With PBE0, we obtain for the Si-Y pair (Si_Zr–Y_Zr) in baddeleyite (ZrO2) (remark: some electrons of Si_Zr–Y_Zr(-3) may be the host's own) a (3−/−) transition level above the valence band of 5.47 eV.